{"formula": "NbZn3/ZnO(10-10) interface", "xc": "r²SCAN", "interface energy [J/m²]": 1.47}
{"formula": "cubic RbH(100) on orthorhombic GeS(100)", "xc": "r2SCAN+rVV10 with HSE06 band edges", "valence offset (film less substrate) [eV]": -0.62, "conduction offset (film less substrate) [eV]": 1.59}
{"formula": "amorphous Si0.5Y0.5O1.27N0.32 on GaN", "xc": "r2SCAN with hybrid band edges", "remark": "a learned potential made the glass", "hole barrier [eV]": 0.386}
{"formula": "Zn0.5625Mg0.4375S0.75Te0.25/Zn0.0625Cd0.375Mg0.5625S on ZnSe(001)", "xc": "HSE06 + SOC", "electron barrier from the first layer into the second [eV]": -0.428, "hole barrier from the first layer into the second [eV]": 1.143, "computed first layer's gap [eV]": 2.605, "computed second layer's gap [eV]": 3.319}